First-principles data

1. alpha-Al2O3 (R-3c, no. 167), scandium atom occupying an aluminum lattice site, charge +1, spin 1/2, about C1 symmetry, nucleus: Sc with 6 O at 1.98 to 2.12 Å, part of the defect, 4.29 Å from the atom with the most spin: HSE06 ∫(ρ↑ − ρ↓) dV over the atom's Voronoi cell 0.001 electrons, spin-up minus spin-down p occupation in the atom's PAW sphere 0.001 electrons, d-orbital spin population in the atom's PAW sphere 0.001 electrons
2. ordered In0.75Al0.25As (P-43m, no. 215), palladium atom occupying an indium lattice site, an ordered alloy, with the pure elements as reservoirs: HSE06 (remark: a hybrid suits this metal reservoir poorly; not checked against measurements) defect formation enthalpy with the Fermi energy at midgap 1.66 eV, defect charge state q (E_F at midgap) 0.00 e, defect formation energy of the +1 charge state for E_F at the valence band edge 1.55 eV, defect formation energy of the 0 charge state for E_F at the valence band edge 1.66 eV, defect formation energy of the -1 charge state for E_F at the valence band edge 2.18 eV
3. rearranged form of bare C54-TiSi2(001), after adsorbing 3.8 O per nm², reaction O(g) → O(surface), 1.57 nm² cell: r2SCAN+rVV10 (remark: not checked against measurements; a rebuilt layer, which a real surface needn't reach) average reaction energy from zero to this coverage -7.08 eV
4. gaseous PMe2(OtBu), name: (tert-butoxy)dimethylphosphine: binary-encounter-Bethe (BEB) theory on G0W0 levels//ωB97X-D3(BJ) (remark: not checked against measurements) Maxwell-averaged electron ionisation rate coefficient ⟨σv⟩ at T_e = 2 eV 6.2e-16 m³/s, Maxwell-averaged electron ionisation rate coefficient ⟨σv⟩ at T_e = 3 eV 4.8e-15 m³/s, Maxwell-averaged electron ionisation rate coefficient ⟨σv⟩ at T_e = 5 eV 3.1e-14 m³/s, Maxwell-averaged electron ionisation rate coefficient ⟨σv⟩ at T_e = 10 eV 1.6e-13 m³/s
5. wurtzite AlN (P63mc), interstitial N next to interstitial N, charge -1, spin 1/2, about C1 symmetry, nucleus: N with 2 N at 1.33 to 1.43 Å and 2 Al at 1.80 to 2.04 Å, part of the defect, 1.33 Å from the atom with the most spin: DD-PBE0 on HSE06 geometries ¹⁴N Fermi contact hyperfine constant 5.68 MHz, ¹⁴N dipolar HFCC A_dip (A∥ = A_iso + 2A_dip) 12.5 MHz, e²Qq/h (¹⁴N) 4.16 MHz, ∫(ρ↑ − ρ↓) dV over the atom's Voronoi cell 0.211 electrons
6. Y-doped wurtzite ZnO with Y on 12.5% of cation sites and charge-compensating vacancies on 6.25% of cation sites, stress-free, one quasi-random Zn39Y6O48 cell: HSE06 (remark: not checked against measurements) a lattice parameter 3.280 Å, c-axis lattice parameter 5.255 Å
7. Ta2AlC (P63/mmc, no. 194), fluorine hopping between interstitial positions, in the slowest direction, along [001]: r2SCAN + harmonic transition-state theory (remark: not checked against measurements; one saddle of the network is mostly a move of host atoms, with an assumed prefactor) log10 of the diffusion coefficient in m²/s at 100 °C -115.9, log10 of the diffusion coefficient in m²/s at 400 °C -66.8, log10 of the diffusion coefficient in m²/s at 800 °C -44.1, diffusion activation energy Q (from the slope of the Arrhenius plot at 400 °C) 8.16 eV, log₁₀ of the diffusivity prefactor in m²/s at 400 °C -5.8
8. initial complex of TaHI4 with AlH3 on the gas-phase ligand-exchange pathway to TaH2I3 + AlH2I, singlet: ωB97X-D3(BJ) r(Al–I) for the bond made in the reaction 3.49 Å, Al–I Mayer BO (bond made in the reaction) 0.00
9. H interstitial in the interfacial region of amorphous Al2O3 on the (-201) surface of β-Ga2O3, 4.2 Å into the amorphous Al2O3 from interface 2, bonded to 1 O at charge +1, bonded to 2 Al at charge -1: HISS (remark: one site in one model; a metastable level in HSE06; its depth differs with its charge; the same calculation in HSE06 missed its lab check) (0/-1) trap energy level above the β-Ga2O3 valence band (E_T − E_V) 4.15 eV
10. amorphous indium gallium zinc oxide (In:Ga:Zn = 3:1:1 in atomic ratio) with interstitial oxygen, at a site where it rests at charge 0 as a peroxide ion, with O bonded to Zn at 2.00 Å, In at 2.19 Å, In at 2.21 Å, and O bonded to In at 2.33 Å, In at 2.42 Å, Zn at 2.50 Å, In at 2.55 Å: HSE06 (remark: a learned potential made the glass; not checked against measurements, and a related check on crystals missed; a single hole may be bound too weakly; one site in one model; includes a lasting rearrangement of the glass) E_c − ε(-1/-2) 0.85 eV, ε(-1/-2) − E_v 1.26 eV
11. AlF3, recoil event initiated on the aluminum sublattice, α-AlF3 structure, bonded to 6 F, 176-atom cell at 0 K, kicked along [1 -0.14 -0.86 -0.18], 22° from pointing at a bonded neighbour, on a line that passes 0.5 Å from the F atom 4.1 Å ahead: r2SCAN molecular dynamics maximum PKA displacement at a recoil energy of 42.8 eV 4.10 Å, maximum PKA displacement at a recoil energy of 51.4 eV 4.37 Å, maximum PKA displacement at a recoil energy of 56.3 eV 4.45 Å, maximum PKA displacement at a recoil energy of 61.6 eV 4.53 Å
12. the reaction SiH2Cl2* → SiH2Cl* + Cl* on Co/Si-terminated CoSi(100) precovered with 2.6 acac per nm², 1.56 nm² cell, acac: acetylacetonate: optB88-vdW//rev-vdW-DF2 (remark: not checked against measurements; it may split as it lands) energy change of the surface reaction, each species adsorbed on its own -0.38 eV
13. otherwise bare Si0.5Ge0.5(001)-2×1 surface, biaxially strained by −2.0% to match the in-plane lattice of Si, reaction SnH2* → SnH* + H* (decomposition of an adsorbed fragment; the group's H moves to a surface Si atom that is two bonds from its site) bridging the two atoms of one dimer (Si and Si), 2.36 nm² cell: transition-state theory on r2SCAN+rVV10 (remark: this method missed its lab check on barriers; may be too high, as neighbouring dimers tilt alike at a saddle; may include a dimer's change of tilt; one random arrangement of the alloy) log10[k(400 °C)/s⁻¹] 9.6, log10[k(600 °C)/s⁻¹] 10.4, log10[k(800 °C)/s⁻¹] 10.8, log10[k(1000 °C)/s⁻¹] 11.1
14. Cu (Fm-3m), solute Mg on the (111) surface, unreconstructed, with the A step (close-packed, with a square microfacet), on the vicinal (557) surface with terraces 12.4 Å wide, one Mg per 7.6 Å of step, with Mg in place of a top-layer Cu atom at the step's foot: PBEsol (remark: converged only to about 0.04 eV) change in work function (Φ − Φ_clean) 0.03 eV
15. anatase TiO2 (I41/amd), Mg on Ti's site next to interstitial H, charge 0, spin 1/2, about Cs symmetry, nucleus: Ti with 6 O at 1.84 to 2.06 Å, 2.06 Å from the atom with the most spin, the lower in isotropic coupling's size of 2 such: HSE06 (remark: this charge is never the stable one) spin-up minus spin-down p occupation in the atom's PAW sphere -0.003 electrons, d-orbital spin population in the atom's PAW sphere -0.022 electrons
16. β-Ga2O3 (C2/m, no. 12), pair made of a zinc atom occupying a gallium lattice site and a titanium atom occupying a gallium lattice site, charge +1, spin 1/2, on the Ga site with 4 O at a mean 1.84 Å and the Ga site with 6 O at a mean 2.00 Å, about C1 symmetry, nucleus: O with 3 Ga at 1.87 to 2.01 Å, 2.43 Å from the atom with the most spin: r2SCAN on HSE06 geometries (remark: in a test radical the isotropic part was over 25% off the all-electron value) isotropic ¹⁷O hyperfine constant A_iso -53.8 MHz, anisotropic ¹⁷O hyperfine coupling constant b (A∥ = a + 2b) -40.1 MHz
17. rocksalt TiC (Fm-3m, no. 225), niobium atom occupying a titanium lattice site: RPBE (remark: not checked against measurements) relaxation volume 2.3 Å^3, dE_f/dε for biaxial strain in the (001) plane, tension positive -52 meV/%, dE_f/dε (uniaxial stress ∥ [100], tensile ε > 0) -21 meV/%
18. baddeleyite-type HfO2, pair made of a titanium atom occupying a hafnium lattice site and a lutetium atom occupying a hafnium lattice site, charge 0, spin 1/2, about C1 symmetry, nucleus: O with 1 Ti at 1.82 Å, 1 Hf at 2.19 Å and 1 Lu at 2.24 Å, 2.58 Å from the atom with the most spin: PBEsol on HSE06 geometries isotropic ¹⁷O hyperfine constant A_iso -8.28 MHz, anisotropic ¹⁷O hyperfine coupling constant b (A∥ = a + 2b) -17.0 MHz, ∫(ρ↑ − ρ↓) dV over the atom's Voronoi cell 0.111 electrons
19. methylated silica glass (SiCOH) with equal numbers of methyl groups and Si atoms (simulation cell Si22C22O33H66), one NO molecule, at one cell's bottleneck, centred 1.61 Å from the nearest atom of the undisturbed glass, closest contact O to H 2.47 Å: PBE0-D3(BJ) on r2SCAN+rVV10 geometries (remark: not checked against measurements; the glass is a bond-switching model; the search can miss sites where the gas takes an electron or reacts; what the saddle joins is unconfirmed; a lower path may be missing; the top is approximate, as no saddle converged) bottleneck energy of the easiest permeation path through the glass, relative to the permeant in vacuum 0.19 eV, migration barrier from the lowest-energy site to the highest saddle point on the most favorable path through the glass 0.41 eV
20. interstitial H near the interface of ZrO2/SiO2 on Si(001), 2.1 Å into the amorphous SiO2 from interface 2, the first interface of SiO2 with ZrO2, bonded to 1 O at charge +1, bonded to 1 Zr at charge -1: HSE06 (remark: one site in one model; this method missed its lab check) ε(+1/-1) − E_VBM, Si 0.52 eV, CTL (+1/-1) depth below the Si CBM 0.60 eV, ε(+1/-1) − E_VBM, a-SiO2 4.16 eV, E_CBM(a-SiO2) − ε(+1/-1) 3.32 eV, ε(+1/-1) − E_VBM, a-ZrO2 3.61 eV, E_CBM(a-ZrO2) − ε(+1/-1) 1.45 eV
21. ZnSnO3 in the amorphous state, reaction Zn-O + H2O → Zn-OH + H-O of one molecule with one Zn-O bond, at one 1.99 Å bond picked as typical, with the attacked Zn bonded to 4 O, and the leaving O to 4 Zn at angles of 90°, 109° and 113° to the bond: r2SCAN+rVV10 (remark: barely checked against measurements; a learned potential made the glass; other bonds change too; probably about 0.2 eV too low, to judge by coupled cluster on molecules; the search is unsure in glasses with a metal; the energy may include a settling of the glass) barrier height ΔE‡ relative to the infinitely separated molecule and glass 1.64 eV
22. MgO (Fm-3m), F on O's site next to Ga on Mg's site, charge +1, spin 1/2, about C4v symmetry, nucleus: O with 5 Mg at 2.09 to 2.13 Å and 1 Ga at 2.15 Å, 2.15 Å from the atom with the most spin, mean of 4 alike: HSE06 (remark: this charge is never the stable one) spin-up minus spin-down p occupation in the atom's PAW sphere 0.061 electrons
23. Si(111), with one H on each top Si atom, then modified (H replaced by I: 0.9 per nm²), recoil ejection of SiI from the surface, kick along the outward normal to the group SiI as a whole, which has 3 Si-Si bonds to the surface and whose Si lies 2.49 Å below the highest atom, 1.15 nm² cell at 0 K: HSE06 on r2SCAN geometries (remark: the same calculation in r2SCAN missed its lab check on differences between elements' cohesive energies) rigid separation energy of neutral SiI from the surface (no atoms relaxed) 6.45 eV
24. elementary step Al(N(CH3)2)3Cl* → Al(N(CH3)2)3* + Cl* over the Al–Ru-terminated (110) surface of RuAl: rev-vdW-DF2 r(Al···Cl) of the scissile bond in the transition structure 2.57 Å, TS imaginary mode frequency with a frozen slab (absolute value) 53 cm^-1, net QTAIM charge on the adsorbate in the transition state -0.49 e, zero-point vibrational energy correction to the forward reaction barrier -0.01 eV
25. amorphous In-Zn oxide (In:Zn = 1:3), Zn atom (bonded to 4 O; 3.94 Å from the defect) at an O vacancy with one H 4.1 Å away (charge -1; as H on metal; the missing O was bonded to 1 In and 3 Zn; the metals nearest to the vacant site are In at 1.4 Å, Zn at 1.8 Å, Zn at 2.1 Å, Zn at 2.7 Å and Zn at 3.3 Å): HSE06 on r2SCAN geometries (remark: such values missed their lab check; a learned potential made the glass; it may ionize in a larger cell; metals trap two of the electrons, and in HSE06 such forms are almost never as stable as charge +1) nuclear quadrupole coupling constant C_Q of ⁶⁷Zn 16.6 MHz
26. Ge(001)-2x1:H, neutral Bi atom on Ge's site, 1.28 nm² cell: rev-vdW-DF2//r2SCAN+rVV10 (remark: r2SCAN+rVV10 missed its lab check) ΔE_seg (L9 → L3, trough site between dimer rows), <0 favourable -0.23 eV, E_seg, 9th → 3rd layer, under a dimer row (negative if favorable) -0.05 eV, segregation energy from the ninth to the fourth atomic layer (between the dimer rows), negative if favourable -0.18 eV, segregation energy from the ninth to the fourth atomic layer (under a dimer row), negative if favourable 0.06 eV, sixth-layer segregation energy, referenced to the ninth layer, negative if favourable -0.03 eV, E_seg from the 9th to the 1st (top) atomic layer with that site's H going to the gas as ½ H2, negative if favorable -1.50 eV
27. ZrSiO4 in the amorphous state, reaction Si-O + H2 → Si-H + H-O of one molecule with one Si-O bond, at one 1.61 Å bond picked for a low transition state, with the attacked Si bonded to 4 O, and the leaving O to 1 Si and 1 Zr at an angle of 126° to the bond: PBE0-D3(BJ) on r2SCAN+rVV10 geometries (remark: the same calculation in r2SCAN+rVV10 missed its lab check on reaction energies; a learned potential made the glass; the search is unsure in glasses with a metal; the attacked bond doesn't fully break) reaction energy relative to the gas-phase molecule and the pristine glass (negative = exothermic) 0.89 eV
28. the gas-phase dissociation NbCl4(NEtMe)⁻ → NbCl4 + NEtMe⁻: ωB97M-V//ωB97X-D3(BJ) (remark: not checked against measurements) E_diss at 0 K 4.58 eV
29. amorphous InGaZnO4, Zn atom (bonded to 3 O and 1 H; to 4 O without the defect; 1.80 Å from the defect) at an O vacancy holding one H (charge -1; as H on metal; the missing O was bonded to 1 Ga and 3 Zn; nearest metals Zn at 1.6 Å, Zn at 1.8 Å, Ga at 1.9 Å, Zn at 2.0 Å and In at 3.4 Å): LAK on r2SCAN geometries (remark: such values missed their lab check; a learned potential made the glass; metals trap two of the electrons, and in HSE06 such forms are almost never as stable as charge +1; the sign means little, as η is near 1) nuclear quadrupole coupling constant C_Q of ⁶⁷Zn 20.9 MHz
30. O-vacancy defect near the interface between Al2SiO5 and GaN(0001), 0.8 Å into the amorphous Al2SiO5 from interface 1, the Ga face, (0001), of GaN against Al2SiO5, total charge 0, reaction: the O vacancy + H2 → 2 H on its cations: RPBE (remark: one path at one site in one model; not checked against measurements) reverse activation energy 1.22 eV
31. gaseous GaMe2(iPr-amd), name: (N,N'-diisopropylacetamidinato)dimethylgallium: r2SCAN-D4//ωB97X-D3(BJ) (remark: not checked against measurements) IP_vert 7.29 eV, adiabatic ionization potential 7.01 eV
32. molybdenum (100) surface, bare before adsorption, with 15.2 × 10¹⁴ Br atoms/cm² adsorbed, reaction Br(g) → Br(surface), 0.79 nm² cell: RPBE//r2SCAN+rVV10 (remark: r2SCAN+rVV10 missed its lab check; a rebuilt layer, which a real surface needn't reach; its electronic state is in doubt; r2SCAN+rVV10's magnetism here may be an artefact) average reaction energy from zero to this coverage -2.41 eV